Computed values

1. a-InGaZnO$_4$, O atom (of a hydroxyl; neighbours Zn at 2.05 Å (which has 4 O), Zn at 2.09 Å (5 O), In at 2.28 Å (6 O); H at 0.971 Å; 0.97 Å from the defect) at interstitial H (charge +1; as a hydroxyl; nearest metals Zn at 2.3 Å, Zn at 2.3 Å, Zn at 2.5 Å, In at 2.6 Å and Ga at 2.9 Å): r²SCAN (remark: not checked against measurements; a learned potential made the glass; without the cell's charged background, about 0.2 eV higher per unit of positive charge; with the core hole its sign may differ) initial-state O 1s binding-energy shift (relative to its element's mean in the defect-free film) 1.31 eV, initial-state O 1s binding-energy shift (relative to the same atom without the defect) 1.88 eV
2. α-cristobalite SiO2(101) with 4.9 single silanols per nm², F atom (in a molecule with no bond to the surface; bonded to C; one of 6 alike) of intact adsorbed hexafluoroacetylacetone (enol), coverage 0.61 per nm²: PBEsol ΔSCF on r2SCAN+rVV10 geometries (remark: not checked against measurements) core-level F 1s binding-energy shift (relative to F bonded to C in gaseous Hhfac, 1.35 Å from its heavy neighbour) 0.04 eV